Calculated properties

[scalar-relativistic ωB97M-V] isolated neutral As–In atom pair, lowest state found, E(AB) − E(A) − E(B) (remark: not checked against measurements): interaction energy (0.3 Å apart) = 9807.4 eV, interaction energy (0.35 Å apart) = 6604.6 eV, interaction energy (0.4 Å apart) = 4668.7 eV, interaction energy (0.45 Å apart) = 3308.2 eV, interaction energy (0.5 Å apart) = 2360.5 eV, interaction energy (0.6 Å apart) = 1303.4 eV
[scalar-relativistic Hartree-Fock] isolated neutral As–Pt atom pair, lowest state found, E(AB) − E(A) − E(B) (remark: not checked against measurements): interaction energy (0.35 Å apart) = 8839.8 eV, interaction energy (0.4 Å apart) = 6061.8 eV, interaction energy (0.45 Å apart) = 4281.8 eV, interaction energy (0.5 Å apart) = 3064.2 eV, interaction energy (0.6 Å apart) = 1602.7 eV, interaction energy (0.7 Å apart) = 897.8 eV
[scalar-relativistic r2SCAN] an isolated pair of neutral Zr and Cs atoms, lowest electronic state found, relative to the separate atoms (remark: not checked against measurements; r2SCAN's free Zr atom has a configuration that isn't the lowest in CCSD(T)): interaction energy (3 Å apart) = -0.485 eV
[scalar-relativistic MP2] an isolated pair of neutral Ni and Y atoms, lowest electronic state found, relative to the separate atoms (remark: not checked against measurements; less sure, as one determinant describes the pair poorly): interaction energy (1 Å apart) = 101.8 eV, interaction energy (1.1 Å apart) = 60.36 eV, interaction energy (1.2 Å apart) = 34.79 eV
[scalar-relativistic CCSD(T)] an isolated pair of neutral Li atoms, lowest electronic state found, relative to the separate atoms (remark: not checked against measurements): interaction energy (0.6 Å apart) = 28.57 eV, interaction energy (1.4 Å apart) = 1.922 eV, interaction energy (1.5 Å apart) = 1.349 eV, interaction energy (1.6 Å apart) = 0.852 eV, interaction energy (1.8 Å apart) = 0.066 eV, interaction energy (2 Å apart) = -0.469 eV
[scalar-relativistic r2SCAN] isolated neutral Ni–Rh atom pair, lowest state found, E(AB) − E(A) − E(B) (remark: not checked against measurements): interaction energy (0.7 Å apart) = 558.5 eV, interaction energy (0.8 Å apart) = 319.7 eV, interaction energy (0.9 Å apart) = 190.6 eV, interaction energy (1 Å apart) = 115.9 eV, interaction energy (1.1 Å apart) = 70.48 eV, interaction energy (1.2 Å apart) = 42.39 eV
[scalar-relativistic ωB97M-V] isolated neutral Ar–Cu atom pair, lowest state found, E(AB) − E(A) − E(B) (remark: not checked against measurements): interaction energy (1.1 Å apart) = 45.75 eV, interaction energy (1.2 Å apart) = 29.73 eV, interaction energy (1.3 Å apart) = 19.16 eV, interaction energy (1.4 Å apart) = 12.25 eV, interaction energy (1.5 Å apart) = 7.800 eV, interaction energy (1.6 Å apart) = 4.963 eV
[scalar-relativistic LDA] an isolated pair of neutral Zr and Xe atoms, lowest electronic state found, relative to the separate atoms (remark: not checked against measurements): interaction energy (2.4 Å apart) = 0.828 eV, interaction energy (2.6 Å apart) = 0.082 eV, interaction energy (2.8 Å apart) = -0.208 eV, interaction energy (3 Å apart) = -0.273 eV, interaction energy (3.25 Å apart) = -0.238 eV